Computed values

HSE06 predicts that the cesium magnesium zinc arsenide CsMgZn3As3 in Pmm2 has an E_f of -0.50 eV/atom.
PET-OMAD-S (machine-learned potential) predicts that WMoRu4Ir2 intermetallic in Amm2 has an E_f of -0.22 eV/atom.
HSE06 predicts that Ga3BP3Sb in Amm2 has an E_f of -0.28 eV/atom.
PET-MAD-S 1.6 (machine-learned potential) gives the platinum palladium silicide Pt3PdSi2 in C222 (remark: doubtful) an E_f of -0.75 eV/atom.
HSE06 gives ordered Mg0.5Zn0.5S in R-3m an E_f of -0.96 eV/atom.
rVV10 gives NiC2N2Se2 in C2/m an E_f of 0.25 eV/atom.
MS-B86bl gives RbGeSbBr6 in P312 an E_f of -0.85 eV/atom.
WC gives the rubidium aluminum silicide RbAlSi in P-6m2 an E_f of -0.01 eV/atom.
WC predicts that Cu3In4 in Cmmm (remark: doubtful: it includes the strain energy of another functional's geometry) has an E_f of 0.06 eV/atom.
r²SCAN+rVV10 gives LaCl2Br in R-3m an E_f of -2.57 eV/atom.
MACE-MPA-0+D3(BJ) (machine-learned potential) gives the cesium magnesium zirconium sulfide Cs2Mg3Zr2S8 in P-1 an E_f of -1.52 eV/atom.
PET-OMat-S (machine-learned potential) predicts that Ge3Si11 in I-4m2 has an E_f of 0.01 eV/atom.
MS-B86bl gives SiSn in P3m1 an E_f of 0.19 eV/atom.
LDA predicts that TiNbRu4Al2 in Pmm2 (remark: doubtful: it includes the strain energy of another functional's geometry) has an E_f of -0.37 eV/atom.
BEEF-vdW predicts that the titanium gold gallium carbide Ti4AuGaC2 in P-6m2 has an E_f of -0.71 eV/atom.
PET-OMAD-S (machine-learned potential) gives the cesium calcium telluride Cs2CaTe2 in Ibam an E_f of -1.25 eV/atom.
HSE06 gives the zirconium molybdenum tin sulfide ZrMoSn2S8 in C2/m an E_f of -0.69 eV/atom.
r²SCAN+SOC gives ordered Cd0.2Zn0.8S in R3m an E_f of -0.94 eV/atom.
HSE06 predicts that MoPd3 intermetallic in P63/mmc has an E_f of -0.02 eV/atom.
PBEsol gives MgPtCuIn intermetallic in F-43m an E_f of -0.40 eV/atom.
HSE06 gives the vanadium carbide V4C3 in C2/m an E_f of -0.61 eV/atom.
LDA gives CuInSiS4 in I-4 an E_f of -0.67 eV/atom.
r2SCAN gives the rhodium zinc silicide Rh2ZnSi in P4/mmm an E_f of -0.72 eV/atom.
r2SCAN predicts that the calcium manganese copper oxide Ca3MnCuO5 in Imm2 has an E_f of -2.47 eV/atom.
PBEsol gives CdGeBr6 in R-3 an E_f of -0.68 eV/atom.
SevenNet-0 (machine-learned potential) gives the cesium gold bromide Cs2AuBr in R-3m an E_f of -1.12 eV/atom.
PET-OMat-S (machine-learned potential) predicts that the magnesium mercury manganese telluride MgHg2MnTe4 in P-4m2 (remark: not the ground state) has an E_f of -0.33 eV/atom.
rev-vdW-DF2 predicts that PbCdSn2Sb4 in I-4 has an E_f of 0.11 eV/atom.
PBEsol gives Al2TaAsO8 in Cmmm an E_f of -2.45 eV/atom.
mBEEF gives the silver titanium tin carbide AgTi4SnC2 in P-6m2 an E_f of -0.66 eV/atom.
PBEsol predicts that HfZr2NiRu2 intermetallic in I4mm has an E_f of -0.55 eV/atom.
MS0 gives AlB4P4Sb in I-4 an E_f of -0.30 eV/atom.